Calculated properties

Hf7TiO16 (P1, #1); r²SCAN; mean atomic volume 11.0 Å^3/atom
Hf3TiO8 (I-42m, #121); r²SCAN; formation enthalpy -3.65 eV per atom